The reaction O-H* + Ru(C6H6)(chd) → O-Ru(C6H6)(chd·H)* (Ru(C6H6)(chd) = (benzene)(1,3-cyclohexadiene)ruthenium) at a full inhibitor layer of acetic acid (bound by AcOH + OH* → C2H3O2* + H2O; 3.4 per nm²), less one molecule per cell, on OH-terminated amorphous SiO₂ (4.1 OH nm⁻²) (1.45 nm² supercell) was studied in r²SCAN+rVV10 (remark: not checked against measurements; a spectator ligand has slipped on or left its metal; an unconfirmed saddle; one patch of a glass that a learned potential made; the slab has a lower form), where its saddle-point energy relative to the isolated reactants equals 0.92 eV, its surface reaction barrier starting from the adsorbed state equals 1.67 eV and its change in transition-state energy due to the inhibitor (inhibited − uninhibited, most favorable site on each) equals 1.25 eV.